GGA-PBE gives Mg8Si3Ge in Pm-3m a transverse sound velocity vt of the polycrystalline aggregate of 4.469 km/s and a Debye temperature from elastic constants of 526.2 K.

GGA-PBEsol predicts that the (010) surface of GaBAl2As2Sb2 in Cm (10.0 Å film) has a calculated direct gap Eg,dir of 0.810 eV.